r2SCAN predicts that MnZr4(PO4)6 in R-3 has a ΔE_f of -2.90 eV per atom.
HSE06 gives PbGeTe2 in Pm (temperature: 300) a lattice contribution to the thermal conductivity at 300 K, maximum over all directions (Boltzmann transport, HSE06) of 1.91 W/mK, an average lattice thermal conductivity without isotope scattering at 300 K from the Boltzmann transport equation using HSE06 of 1.42 W/mK, a four-phonon scattering fraction for heat-carrying phonons at 300 K (BTE, HSE06) of 12.9 %, a phonon MFP at 50% of cumulative κ_L at 300 K from the HSE06 Boltzmann transport equation of 8.9 nm, a lattice contribution to the a-axis thermal conductivity at 300 K (HSE06 + BTE) of 1.25 W/mK and a b-axis lattice thermal conductivity at 300 K (HSE06, phonon BTE) of 1.91 W/mK.
r2SCAN predicts that MgTi4N5 in C2/m has a width of the hyperbolic energy window of 0.00 eV, a chroma √(a*² + b*²) of 23, a L* colour parameter of 55, a CIELAB a* of 22, a b* color value (+ yellow, − blue) of 6 and a plasma energy (minimum over polarisation directions) of 4.29 eV.
r2SCAN predicts that Pd4Cu3Al2(01-13) surface in P-3m1 has an electron work function of 4.79 eV.